First-principles data

Crystal & System & Theory & Sc-Si distance [Å] & Sc-Cl distance (center to ligand) [Å] & Cl-Sc-Cl angle [degrees] & Smallest Cl-Sc-Si angle [degrees] & Largest Cl-Sc-Si angle [degrees] \\
\hline
gaseous Sc(SiH3)Cl2 & name: dichloro(silyl)scandium & ωB97X-D3(BJ) & 2.680 & 2.272 & 129 & 115 & 116 \\